PBEsol run on In₇Ir₃ [Im3̄m], substitutional ruthenium impurity at the iridium site (Ru_{Ir}), 1 in 12 (remark: doubtful: it includes the strain energy of another functional's geometry) finished: substitution energy = 0.65 eV
HSE06 run on AlTi₃C [R3̄m], substitutional tungsten impurity at the aluminum site (W_{Al}), 1 in 7 finished: substitution energy = 1.43 eV
PET-OMat-S (machine-learned potential) run on NiIr [R3̄m], substitutional gold impurity at the nickel site (Au_{Ni}), 1 in 16 finished: substitution energy = 0.83 eV
HSE06+D3(BJ) run on BiSb₂Te₃ [P3̄m1], substitutional selenium impurity at the tellurium site (Se_{Te}) (next to 3 Sb), 1 in 24 finished: substitution energy = -0.10 eV
r2SCAN run on GeS₂ [I4̄2d], substitutional silicon impurity at the sulfur site (Si_{S}), 1 in 20 finished: substitution energy = 2.60 eV
r2SCAN run on Sn3SiGe4 [Pmm2], Sb substituting for Sn (next to 2 Ge and 2 Sn), 1 in 12 finished: substitution energy = 0.48 eV
PET-MAD-S 1.6 (machine-learned potential) run on La₂PoH₄ [R3̄m], substitutional iodine impurity at the polonium site (I_{Po}), 1 in 4 finished: substitution energy = -0.31 eV
LDA run on BiAgTe₂ [R3̄m], substitutional iodine impurity at the tellurium site (I_{Te}), 1 in 14 (remark: doubtful: it includes the strain energy of another functional's geometry) finished: substitution energy = -0.60 eV